{"compound": "Ti₄Hf₃C₂N₅", "space_group": "R3m, no. 160", "system": "O(N) (site 2 of 5), 6.67% O", "method": "r²SCAN+D3(BJ)-ATM", "electronic density of states near the Fermi level (within about 0.4 eV) [states/eV per atom]": 0.314}
{"compound": "Zn₂Ca₂PbSrS₆", "space_group": "Amm2, no. 38", "method": "DFT (r2SCAN)", "crystallographic density Dx [g/cm^3]": 4.129, "mean nearest-neighbour (NN) spacing [Å]": 2.529, "unit-cell edge length a [Å]": 10.75, "cell parameter along the b axis [Å]": 3.958, "cell parameter along the c axis [Å]": 13.19, "average nearest-neighbor distance around Pb (CN = 6) [Å]": 3.047}